When ZnSnTe2 (space group P4/mmm) is calculated with DFT-PBEsol, the volumetric mass density is 6.751 g cm⁻³, the mean NN distance is 2.994 Å, the average bond length from Sn to its 6 closest atoms is 3.001 Å and the average bond length from Zn to its 6 closest atoms is 3.001 Å.

We ran DFT-PBEsol on MgHgSi2S5O (space group P1) and found that its volumetric mass density is 4.378 g cm⁻³, its mean NN distance is 2.161 Å, its a is 5.804 Å, its cell parameter along the b axis is 5.828 Å, its lattice constant c is 6.409 Å and its average bond length from O to its 2 closest atoms is 1.791 Å.

We ran DFT-PBE on BaPbTi2O6 (space group Imm2) and found that its volumetric mass density is 6.709 g cm⁻³, its mean NN distance is 2.017 Å, its a is 5.752 Å, its cell parameter along the b axis is 7.868 Å, its lattice constant c is 5.866 Å and its average bond length from Ba to its 12 closest atoms is 2.871 Å.

When Cd3ZnTe2S2 (space group Cmm2) is calculated with DFT-PBEsol, the volumetric mass density is 5.418 g cm⁻³, the mean NN distance is 2.508 Å, the a is 8.514 Å, the cell parameter along the b axis is 8.633 Å, the lattice constant c is 6.021 Å and the average bond length from Te to its 4 closest atoms is 2.731 Å.